* InGa4Sb5 (Imm2), (100) surface, 8.8 Å film: BEEF-vdW ionization energy 4.7 eV
* Ti4WGe3 (I4/mcm), (101) surface, 9.0 Å film: HSE12s density of states within about 0.2 eV of the Fermi energy 0.595 states/eV per atom
* SrTiSn3 (P63/mmc), (11-20) surface, 10.4 Å film: HISS density of states within about 0.2 eV of the Fermi energy 0.415 states/eV per atom
* CdHgS2 (P3m1), (11-20) surface, 8.3 Å film: hybrid DFT (HSE06) CBM depth below vacuum 4.1 eV